Compound & Symmetry & Functional & a [angstrom] & b lattice parameter [angstrom] & Lattice constant c [angstrom] & Mass density [g cm⁻³] & Mean nearest-neighbour (NN) spacing [angstrom] & β (conventional cell) [°] \\
\hline
GaB$_4$As$_5$ & Cm & r²SCAN & 11.62 & 3.489 & 8.611 & 5.308 & 2.108 & 119.0 \\